First-principles data

Compound & Symmetry & Method & Remark & Static dielectric constant \\
\hline
AlGaF6 & R-3 & GGA-PBEsol & - & 5.6 \\
YNiSb & F-43m & GGA-PBEsol & doubtful & 21.1 \\